Computed values

r2SCAN run on Hf5NbN6 in P-3m1, +1% biaxial strain in the (0001) plane finished: density of states within about 0.4 eV of the Fermi energy = 0.308 states/eV per atom, strain energy per atom = 3.409 meV/atom, average in-plane stress (σxx + σyy)/2 (tensile > 0) = 4.904 GPa
LDA run on NbZrSi2O8 in I-4m2 (remark: doubtful) finished: density of states within about 0.4 eV of the Fermi energy = 0.254 states/eV per atom
PBEsol run on Ge₂SbInTe₅ in P3m1, No. 156, +1.2% biaxial strain in the (0001) plane finished: density of states within about 0.4 eV of the Fermi energy = 0.262 states/eV per atom
PBEsol run on NdNiPdAl₃ in P6₃/mmc, No. 194, -1% biaxial strain in the (0001) plane (remark: doubtful) finished: density of states within about 0.4 eV of the Fermi energy = 1.695 states/eV per atom, spin polarisation of the electronic states near the Fermi level = 66.03 %, strain energy per atom = 24.27 meV/atom
GFN1-xTB (tight binding) run on NbWMo2Se8 in Pmm2, +0.8% biaxial strain in the (010) plane finished: density of states within about 0.4 eV of the Fermi energy = 0.308 states/eV per atom, strain energy per atom = 1.224 meV/atom, average in-plane stress (σxx + σyy)/2 (tensile > 0) = 1.203 GPa
WC run on one-dimensional long-period superstructure PdCu₃ in P4/mmm, No. 123, at 3 GPa finished: density of states within about 0.4 eV of the Fermi energy = 0.301 states/eV per atom
PBE+D3(BJ) run on MoReS₂Se₂ in Pm, No. 6, +2.4% biaxial strain in the (001) plane, other dimensions held finished: density of states within about 0.4 eV of the Fermi energy = 0.221 states/eV per atom, strain energy per atom = 14.71 meV/atom, average in-plane stress (σxx + σyy)/2 (tensile > 0) = 5.184 GPa
PBE run on HfTiVN3 in P3m1 finished: density of states within about 0.4 eV of the Fermi energy = 0.530 states/eV per atom
TPSS run on CdS in P-6m2, No. 187 finished: density of states within about 0.4 eV of the Fermi energy = 0.140 states/eV per atom
PBEsol run on HfTiTaN₃ in P-3m1, No. 164 finished: density of states within about 0.4 eV of the Fermi energy = 0.389 states/eV per atom
PBEsol run on InNaO in P4/mmm, No. 123 finished: density of states within about 0.4 eV of the Fermi energy = 0.228 states/eV per atom
MS2 run on spinel CuGa2O4 in Fd-3m (remark: not the ground state; doubtful) finished: density of states within about 0.4 eV of the Fermi energy = 0.434 states/eV per atom
PBEsol run on Ti3V3C4Si2 in P3m1 finished: density of states within about 0.4 eV of the Fermi energy = 0.455 states/eV per atom
LAK run on HfZrGe2Se8 in Pmm2, at 7.5 GPa finished: density of states within about 0.4 eV of the Fermi energy = 0.282 states/eV per atom
PBE+D3(BJ) run on VW₂NbS₈ in P3m1, No. 156, +1.5% biaxial strain in the (0001) plane (remark: doubtful: the average over energy may be far from the value at the Fermi level itself, and can even change the other way) finished: density of states within about 0.4 eV of the Fermi energy = 0.306 states/eV per atom, spin polarisation of the electronic states near the Fermi level = -16.09 %
PBE run on Pt2Ni6GeSi7 in Pm, -2% biaxial strain in the (001) plane finished: density of states within about 0.4 eV of the Fermi energy = 0.329 states/eV per atom, strain energy per atom = 9.325 meV/atom, average in-plane stress (σxx + σyy)/2 (tensile > 0) = -5.641 GPa
PBE+D3(BJ) run on WNbS3Te in P-6m2 (remark: doubtful) finished: density of states within about 0.4 eV of the Fermi energy = 0.396 states/eV per atom
r2SCAN run on NbSi6C7 in R3m finished: density of states within about 0.4 eV of the Fermi energy = 0.161 states/eV per atom
PBE run on ordered Mg₁.₅Cd₀.₅CuTe₃ in Pm, No. 6 (remark: doubtful) finished: density of states within about 0.4 eV of the Fermi energy = 0.481 states/eV per atom
MS2 run on ordered PdSe₀.₇₅S₁.₂₅ in R3, No. 146, +1.6% biaxial strain in the (0001) plane, other dimensions held finished: density of states within about 0.4 eV of the Fermi energy = 0.595 states/eV per atom
LDA run on In₅GaBi₆ in P-4m2, No. 115 (remark: doubtful) finished: density of states within about 0.4 eV of the Fermi energy = 0.244 states/eV per atom
PBEsol run on Si3C2Ge in Pmm2 finished: density of states within about 0.4 eV of the Fermi energy = 0.140 states/eV per atom
LDA run on MnFe2PdNi8 in P4mm finished: density of states within about 0.4 eV of the Fermi energy = 1.005 states/eV per atom, spin polarisation of the electronic states near the Fermi level = -33.39 %, maximum atom-resolved spin moment = 3.111 μ_B
PBE run on Fe in I4/mmm, No. 139 finished: density of states within about 0.4 eV of the Fermi energy = 1.285 states/eV per atom, maximum atom-resolved spin moment = 1.566 μ_B [experiment: Fe (γ, Fm-3m): ordered moment 0.7 μB (for Fe, neutron diffraction)]
PBEsol run on MnCoPt6 in P4mm, +0.5% uniaxial strain along [100] finished: density of states within about 0.4 eV of the Fermi energy = 1.121 states/eV per atom, maximum atom-resolved spin moment = 3.648 μ_B, strain energy per atom = 0.262 meV/atom, longitudinal stress in uniaxial tension (+) or compression (−) = 1.109 GPa
r2SCAN run on Ti₅SnP₆ in C2/m, No. 12 finished: density of states within about 0.4 eV of the Fermi energy = 0.497 states/eV per atom
PBE run on ordered W₀.₅Mo₀.₅N in Pnnm, No. 58 (remark: doubtful: the cells may differ in a second way, such as a distortion that only some of them made, so their differences needn't come from the stated change) finished: density of states within about 0.4 eV of the Fermi energy = 0.450 states/eV per atom, energy relative to the ordered Cm structure = 12.55 meV/atom
BLYP run on CoNi₄Si₁₀ in R-3m, No. 166, +2.4% biaxial strain in the (0001) plane finished: density of states within about 0.4 eV of the Fermi energy = 0.240 states/eV per atom
optB86b-vdW run on SbVS₄ in P6₃/mmc, No. 194 finished: density of states within about 0.4 eV of the Fermi energy = 0.607 states/eV per atom, spin polarisation of the electronic states near the Fermi level = 37.80 %, maximum atom-resolved spin moment = 0.986 μ_B
PBE run on Ag₂In in Pmm2, No. 25 finished: density of states within about 0.4 eV of the Fermi energy = 0.301 states/eV per atom
revPBE run on Mn3InC in Pm-3m, no spin finished: density of states within about 0.4 eV of the Fermi energy = 1.650 states/eV per atom
PBE+D3(BJ) run on ordered MoVS₃.₅Se₀.₅ in Pm, No. 6, -3% uniaxial strain along [001], other dimensions held finished: density of states within about 0.4 eV of the Fermi energy = 0.317 states/eV per atom, spin polarisation of the electronic states near the Fermi level = -22.29 %, maximum atom-resolved spin moment = 0.633 μ_B, strain energy per atom = 3.968 meV/atom, longitudinal stress in uniaxial tension (+) or compression (−) = -2.338 GPa